DFT results

Within r2SCAN, Al3PdTi6 [P2_1/m, no. 11] is found to have an average Bader volume of Ti of 13.6 Å^3, an average Bader volume of Pd of 22.5 Å^3 and an average Bader volume of Al of 19.4 Å^3.